First-principles data

According to r2SCAN, the point defect Na_i in alpha-quartz silica in P3221 (total magnetic moment 1 μB for q = 0 and 0 μB for q = -1, metastable configuration at q = -1) (remark: one charge is never the lowest (negative U); from an extrapolated curve; such values missed their lab check) has a Franck–Condon energy E_FC in final charge state -1, from the ground-state geometry of initial charge state 0 of 1.67 eV.